Simulation summary

| Compound | Space group | Case | Method | Remark | Result |
|---|---|---|---|---|---|
| reaction SF2Cl(g) + e⁻ → SF2⁺(g) + Cl(g) + 2e⁻ | - | - | B2GP-PLYP-D3(BJ)//ωB97X-D3(BJ) | not checked against measurements | thermochemical threshold energy at 0 K 10.98 eV |
| CO adsorbed on Si-terminated CoSi2(111) precovered with 8.1 O per nm² | - | 1.12 nm² cell | rev-vdW-DF2 | the surface itself rearranges; the layer rearranges into a lower form than its reference; the layer has a lower arrangement that the search missed; the search may have missed a lower arrangement of the layer; may include a further rebuilding of the surface | net Bader charge on the adsorbate -0.26 e; work function change on adsorption 0.11 eV; highest harmonic wavenumber of the adsorbate 1969 cm-1 |
| Si | Fd-3m, no. 227 | cleavage along a (111) plane decorated with H interstitials, Γ_H = 7.8 nm⁻² (1 per primitive 2D cell), cell charge q = 0, cleaved between atomic planes spaced by 2.36 Å | r2SCAN | the guests' form in the crystal is probably only metastable | rigid separation energy (at a rigid opening of 2.2 Å) 0.509 J/m²; rigid separation energy (rigidly separated, far apart) 0.530 J/m² |
| aqueous cleavage of the B-O bond of [B(OH)3-OSiH3]⁻ (a cluster model of borosilicate glass) by H3PO4 | - | microsolvated by 3 additional H2O, c(etchant) = 1 mol/L, dissociative path | ωB97M-V/SMD//B3LYP-D4 | this method missed its lab check | Gibbs energy of the reactant complex relative to the separated reactants (25 °C) -12.3 kJ/mol; Gibbs energy of the first transition state relative to the separated reactants (B-O breaks, 25 °C) 4.9 kJ/mol; Gibbs energy of the intermediate relative to the separated reactants (with the bond broken and nothing in its place, 25 °C) -34.8 kJ/mol; Gibbs energy of the second transition state relative to the separated reactants (B-O forms, 25 °C) 1.0 kJ/mol; Gibbs energy of the product complex relative to the separated reactants (25 °C) -6.9 kJ/mol |